compound  case  theory  remark  result
SiO2 in non-crystalline form  one H2 molecule, transition state at a single cell's bottleneck: centre to nearest atom of the empty glass 2.25 Å, ring composition 9 Si and 9 O, shortest guest–glass separation H···O 2.18 Å  r2SCAN+rVV10  a learned potential made the glass  net Bader charge on the molecule 0.00 e; bond length of the molecule 0.739 Å; maximum host-atom displacement 0.15 Å; deformation energy of the glass 0.08 eV
methylated silica glass (SiCOH) with three Si atoms for every two methyl groups (simulation cell Si27C18O45H54)  one H2 molecule, at one cell's bottleneck, in a ring of 13 Si and 13 O atoms, centred 1.39 Å from the nearest atom of the undisturbed glass, closest contact H to H 2.20 Å, at the transition state  r2SCAN+rVV10  the glass is a bond-switching model  net Bader charge on the molecule 0.00 e; bond length of the molecule 0.743 Å; maximum host-atom displacement 1.44 Å; deformation energy of the glass 0.15 eV
amorphous hydrogenated carbon (a-C:H) containing 36 at.% hydrogen (C96H54 model)  one NO molecule, single-cell bottleneck, center-to-nearest-atom distance 1.56 Å in the pristine glass, closest approach 1.91 Å between N and H, evaluated at the transition state  r2SCAN+rVV10  the glass is a bond-switching model; the search can miss sites where the gas takes an electron or reacts; the gas reacts beyond the saddle  net Bader charge on the molecule -0.14 e; proportion of the isolated molecule's spin that remains localised on it 0.94; bond length of the molecule 1.176 Å; maximum host-atom displacement 0.73 Å; deformation energy of the glass 0.63 eV
borophosphosilicate glass with three B and two P to 14 Si (modelled as Si28B6P4O75)  one Cl2 molecule, at one cell's bottleneck, in a ring of 8 Si, 1 P and 9 O atoms, centred 2.29 Å from the nearest atom of the undisturbed glass, closest contact Cl to O 2.68 Å, at the transition state  r2SCAN+rVV10  the glass is a bond-switching model; bonds of the glass change; a lower path may be missing  net Bader charge on the molecule 0.02 e; bond length of the molecule 1.961 Å; maximum host-atom displacement 2.36 Å; deformation energy of the glass 1.26 eV; residual strain energy after gas removal 0.56 eV